Computed values

A C atom (in C3NiO3; bonded to O and Ni, and to Rh of the surface; one of 2 alike) of the adsorbed product of the step Ni(CO)4 → Ni(CO)3* + CO* on bare Rh(111) slab (areal coverage of 1.01 per square nanometer) was studied in r2SCAN ΔSCF on r2SCAN+rVV10 geometries (remark: its lab check passed, but had no case like this; the product may have lower forms), where its core-level C 1s binding energy (from the Fermi level, calibrated to one measured line) equals 285.71 eV.
A C atom (in C8H19HfN2O2; bonded to 3 H and N; one of 2 alike) of the adsorbed product of the step O-Hf(NEtMe)3* + AcOH → O-Hf(NEtMe)2(OAc)* + HNEtMe (earlier: Hf(NEtMe)4 binds at O-H and loses NEtMe as HNEtMe) on (101)-oriented α-cristobalite SiO2 with a single-silanol surface concentration of 4.9 × 10¹⁴ cm⁻² (areal coverage of 0.61 per square nanometer) was studied in PBEsol ΔSCF on r2SCAN+rVV10 geometries (remark: its lab check passed, but had no case like this; the product may have lower forms), where its core-level C 1s binding energy (from the vacuum level of the adsorbate-free surface, calibrated to one measured line) equals 290.54 eV.
Within HSE06 ΔSCF on r2SCAN+rVV10 geometries, a C atom (bonded to 3 H and Al; one of 2 alike) of intact adsorbed AlMe2(OiPr) on clean MgO(100) surface (areal coverage of 0.71 per square nanometer) (remark: its lab check passed, but had no case like this) is found to have a core-level C 1s binding energy (from the vacuum level of the adsorbate-free surface, calibrated to one measured line) of 287.96 eV.
Within PBEsol ΔSCF on r2SCAN+rVV10 geometries, a C atom (in C3H7O; bonded to H, O and 2 C) of reacted Ti(OiPr)4 (split into C9H21O3Ti (on O and Zr) and C3H7O (on Zr)) on clean (-111) face of ZrO2 in the monoclinic phase (areal coverage of 0.56 per square nanometer) (remark: its lab check passed, but had no case like this; other products may be lower) is found to have a core-level C 1s binding energy (from the vacuum level of the adsorbate-free surface, calibrated to one measured line) of 291.13 eV.
Within PBEsol ΔSCF on r2SCAN+rVV10 geometries, a C atom (in a molecule with no bond to the surface; bonded to O and 2 C; one of 2 alike) of intact adsorbed 2,2,6,6-tetramethyl-3,5-heptanedione (enol) on (0001)-oriented α-Al2O3 with its surface hydroxylated to 15.3 bridging OH per nm² (areal coverage of 0.73 per square nanometer) (remark: its lab check passed, but had no case like this; less sure, as electrons probably drifted into a level that the hole pulls down) is found to have a core-level C 1s binding energy (from the vacuum level of the adsorbate-free surface, calibrated to one measured line) of 291.84 eV.
A C atom (bonded to 2 C and N) of intact adsorbed aniline on clean (101)-oriented anatase-type TiO2 surface (areal coverage of 0.86 per square nanometer) was studied in PBEsol ΔSCF on r2SCAN+rVV10 geometries, where its core-level C 1s binding energy (from the vacuum level of the adsorbate-free surface, calibrated to one measured line) equals 291.29 eV.
Within r2SCAN ΔSCF on r2SCAN+rVV10 geometries, a C atom (bonded to H and 2 C; one of 4 alike) of intact adsorbed MgCp2 on clean GaN(10-10) surface (areal coverage of 1.01 per square nanometer) (remark: its lab check passed, but had no case like this; partly dissociated, with a bond stretched by over 18%) is found to have a core-level C 1s binding energy (from the vacuum level of the adsorbate-free surface, calibrated to one measured line) of 289.46 eV.
Within PBEsol ΔSCF on r2SCAN+rVV10 geometries, a C atom (bonded to 3 H and C) of intact adsorbed acetic acid on AlN(0001) with 3/4 ML of F (1 ML = one per top-layer Al atom) (areal coverage of 1.00 per square nanometer) (remark: its lab check passed, but had no case like this; the slab has an unscreened polarization field; the slab's own field lowers the top's lines by roughly 0.55 eV against the substrate's; a bond of the surface opens) is found to have a core-level C 1s binding energy (from the vacuum level of the adsorbate-free surface, calibrated to one measured line) of 292.05 eV.
Within PBEsol ΔSCF on r2SCAN+rVV10 geometries, a C atom (bonded to H and 2 C, and to W of the surface; one of 2 alike) of intact adsorbed Pt(MeCp)Me3 on bare W(110) slab (areal coverage of 0.88 per square nanometer) (remark: its lab check passed, but had no case like this; partly dissociated, with a bond stretched by over 18%; at best metastable, as a reacted form is lower) is found to have a core-level C 1s binding energy (from the Fermi level, calibrated to one measured line) of 283.81 eV.
Within HSE06 ΔSCF on r2SCAN+rVV10 geometries, a C atom (bonded to H, O and 2 C) of intact adsorbed iPrOH on clean In0.5Ga0.5As(110) surface (areal coverage of 0.69 per square nanometer) (remark: its lab check passed, but had no case like this; the alloy is an ordered stand-in) is found to have a core-level C 1s binding energy (from the vacuum level of the adsorbate-free surface, calibrated to one measured line) of 291.93 eV.
A C atom (in a molecule with no bond to the surface; bonded to H, O and 2 C) of intact adsorbed iPrOH on a-Si3N4 with 4.3 NH2 sites and 4.3 NH sites per nm² of surface (areal coverage of 0.86 per square nanometer) was studied in r2SCAN ΔSCF on r2SCAN+rVV10 geometries (remark: its lab check passed, but had no case like this; one small patch, and a learned potential made the glass; the surface is metastable, as it has a lower form), where its core-level C 1s binding energy (from the vacuum level of the adsorbate-free surface, calibrated to one measured line) equals 290.78 eV.
A C atom (bonded to 3 H and C, and to Ti of the surface; one of 2 alike) of intact adsorbed Ti(OiPr)4 on bare C54-TiSi2(001) (coverage 0.64 per nm²) was studied in r2SCAN ΔSCF on r2SCAN+rVV10 geometries (remark: its lab check passed, but had no case like this; the thin slab distorts; the surface is metastable, as it has a lower form), where its core-level C 1s binding energy (from the Fermi level, calibrated to one measured line) equals 285.07 eV.